First-principles data

ZnPbO3 in R32, R32-type order, 71% pairs of dissimilar atoms
functional: r2SCAN
energy relative to the R3c order: 32.45 meV/atom